Simulation summary

Within PBE0-D3(BJ), gaseous [AlI3]2 is found to have a magnitude of the dipole moment of 0.67 D, a HOMO level of -7.72 eV, a calculated frontier orbital energy gap of 5.38 eV, a zero-point energy (ZPE) of 17.2 kJ mol⁻¹, a molar entropy under standard conditions of pressure, 298 K of 552 J/(mol K) and a strongest IR band position (harmonic) of 321 cm^-1.
An ordered monolayer of the phosphonic acid C8H19O3P (R-PO(OH)2 → RPO3H* + H*, R = octyl, H* on a surface anion) on pristine m-ZrO₂(1̄11) (coverage 2.25 molecules nm⁻², 1 per surface cell) was studied in optB88-vdW on rev-vdW-DF2 geometries (remark: this kind of calculation missed its lab check; such changes were mostly too negative; protons moved, so the layer isn't quite the equation's product), where its work function shift relative to the uncoated surface, from the vacuum potential step in the absence of band bending equals -1.09 eV.
Mg at the Zn position adjacent to the F interstitial (Mg_Zn–Fᵢ) in InGaZnO₄ (#10) (Ga and Zn ordered in rows, charge 0, spin 1/2, about C1 symmetry, nucleus: Ga with 4 O at 1.81 to 1.86 Å, 1.81 Å from the atom with the most spin) was studied in HSE06 (remark: a lower, rearranged state exists; the isotropic part lacks core polarization), where its ⁶⁹Ga isotropic hyperfine coupling equals -81.1 MHz and its ⁶⁹Ga anisotropic hyperfine parameter b (A∥ = a + 2b) equals 0.48 MHz.
Within CCSD(T)//PBE0-D3(BJ), the gas-phase reaction tmeda → CH3N(CH3)CH2CH2 + N(CH3)2 (tmeda: tetramethylethylenediamine) (remark: not checked against measurements) is found to have a reaction enthalpy ΔrH at T = 298 K of 325.1 kJ mol⁻¹.
the dissociation of Ta(CH₃)(NH)Cl₂* into Ta(CH₃)NCl₂* and H* on N-terminated ε-TaN(101̄1) was studied in rev-vdW-DF2 (remark: this method puts whole depositions too far uphill), where its ΔE of reaction with adsorbates at infinite separation equals -0.73 eV.
Within r2SCAN with half a core hole, a random O atom in amorphous In-Ga-Zn oxide (In:Ga:Zn = 5:1:6) (defect-free) (remark: such values missed their lab check; a learned potential made the glass) is found to have a ⟨E_onset⟩ of the O K edge (mean of 32 sites, σ_abs = 0.25 Mb, broadening 1 eV, aligned to exp. ZnO peak) of 531.58 eV, a minimum O K-edge absorption onset over 32 sites (cross-section threshold 0.25 Mb, 1 eV broadening, calibrated to the measured ZnO peak) of 530.87 eV, an O K-edge XANES onset energy (maximum across 32 sites, 0.25 Mb cross-section criterion, 1 eV broadening, energy scale aligned with the measured ZnO peak) of 532.51 eV, a site-to-site variation in the oxygen K-edge onset (1σ, 32 sites) of 0.42 eV, an average O K-edge NEXAFS onset energy (5 sites each bonded to 2 In and 2 Zn, 0.25 Mb cross-section criterion, 1 eV broadening, aligned using the experimental ZnO peak) of 531.20 eV and an average O K-edge NEXAFS onset energy (5 sites each bonded to 3 In and 1 Zn, 0.25 Mb cross-section criterion, 1 eV broadening, aligned using the experimental ZnO peak) of 531.42 eV.
aqueous-phase [RuO₃(OH)(H₂O)]− (trigonal bipyramidal, triplet) was studied in ωB97M-V/SMD//B3LYP-D4 with 12 explicit outer waters, where its average net IAO charge on all outer waters combined equals -0.23 e.
the reaction cyclo[CH(SiI2)CHCHCHCH]* → cyclo[CH(SiI)CHCHCHCH]* + I* on Si-terminated NbSi2(10-12) was studied in harmonic transition-state theory on r2SCAN+rVV10//rev-vdW-DF2 (remark: the same calculation in rev-vdW-DF2 missed its lab check on barriers), where its common logarithm of the rate constant of the back reaction in s⁻¹ per site, at 300 °C and unit coverages equals 8.0.
Within LC-ωPBE-D3(BJ)/SMD//B3LYP-D4, Si–O scission by HF(aq) in [Si(OH)₃-OB(OH)₃]⁻ (borosilicate glass model) (3 additional explicit water molecules, 1 M etchant, associative mechanism) (remark: this method missed its lab check; the change with temperature is unreliable) is found to have a log₁₀(k_TST/s⁻¹) per bond (80 °C, [etchant] = 1 M) of 2.2.
Within rev-vdW-DF2, CH₃N adsorbed on Al-terminated γ-TiAl(110) is found to have a closest N(ads)–Al(surf) contact of 2.08 Å, a closest N(ads)–Ti(surf) contact of 2.10 Å, a d_max(C-H) within the adsorbate of 1.11 Å and an internal C-N bond length of the adsorbate of 1.49 Å.
wz-GaN:Mg,Si with 16.7% Mg and 16.7% Si as percentages of all cation sites (film orientation (0001), +2% biaxial strain, Ga₃₂Mg₈Si₈N₄₈ simulation cell, one quasi-random structure) was studied in r2SCAN+rVV10, where its effective number of nearest neighbors of N equals 3.6 and its mean bond length of nitrogen atoms equals 1.921 Å.
Within ωB97X-D3(BJ), gaseous RuClBr3⁻ (quartet, anion of: tribromochlororuthenium) (remark: a ground state's spin is unsure) is found to have a d(Ru–Cl) of 2.273 Å, a Ru–Br interatomic distance (central atom to ligand) of 2.421 Å, a smallest ∠(Br–Ru–Br) of 91 °, a largest bromine–ruthenium–bromine bond angle of 162 °, a minimum Br-Ru-Cl angle of 91 ° and a maximum Br–Ru–Cl valence angle of 164 °.
Ir(CH₂CHCH₂)(CO)* dissociation into Ir(CO)* and CH₂CHCH₂* on the Al/Ir-terminated IrAl(110) surface was studied in RPBE//rev-vdW-DF2 (remark: this method puts whole depositions too far uphill), where its ΔE of reaction with adsorbates at infinite separation equals 0.49 eV.
An O atom (bonded to 3 In and 1 Zn; 3.00 Å from the defect) at interstitial H (charge -1; as a hydroxyl; nearest metals Ga at 2.3 Å, In at 2.4 Å, In at 2.6 Å, Zn at 2.7 Å and In at 2.7 Å) in a-In–Ga–Zn–O with cation ratio In:Ga:Zn = 4:1:1 was studied in r2SCAN (remark: such values missed their lab check; a learned potential made the glass; metals trap two of the electrons, and in HSE06 such forms are almost never as stable as charge +1), where its C_Q (e²qQ/h) of ¹⁷O equals 2.65 MHz and its quadrupole asymmetry parameter η equals 0.55.
Zn/Nb-substituted SrTiO₃ in the perovskite structure (1 Ti-site Zn and 2 Ti-site Nb per 8 f.u.) (0 K clamped monodomain response, lowest-energy atomic arrangement found, zero-stress geometry in P4, axes apc ≤ bpc ≤ cpc) was studied in LDA (remark: the same calculation in r2SCAN+rVV10 missed its lab check; functionals give different space groups; the cell is polar, so this may be a frozen ferroelectric's response; omits the quantum motion that keeps real SrTiO3 non-polar), where its a-axis relative permittivity between −1 and +1 MV/cm equals 151, its P_ind along a at 1 MV/cm equals 13.32 μC cm⁻² and its stored energy density at 1 MV/cm along a equals 4.93 J/cm³.
A surface Mg atom (bonded to 5 O, and to Cl of the adsorbate; 0.1 Å above the adsorbate-free surface's top heavy atom; one of 4 alike) beside intact adsorbed SiCl4 on bare MgO(100) surface (surface coverage 0.71 nm⁻²) was studied in PBEsol ΔSCF on r2SCAN+rVV10 geometries (remark: its lab check passed, but had no case like this; a bond of the surface opens), where its Mg 2p3/2 binding energy shift relative to the substrate peak equals 0.85 eV.